Simulation summary

crystal	space group	system	method	computed smallest direct gap [eV]	experiment
rutile TiO2	P42/mnm	(110) surface, 6.5 Å film	PBEsol+U	2.673	bulk TiO2 (rutile, P42/mnm): smallest direct gap 3.2 eV
antifluorite Li2S	Fm-3m	(110) surface, 6.0 Å film	DFT-PBE	3.336	-